Calculated properties

Compound & Space group & Functional & Remark & Energy above competing phases [meV/atom] \\
\hline
LaY$_2$Au$_3$ & Cmmm, no. 65 & r²SCAN & with spin-orbit coupling & 73 \\
Re$_3$Ge$_7$ & Cmcm, no. 63 & r²SCAN & with spin-orbit coupling & 58 \\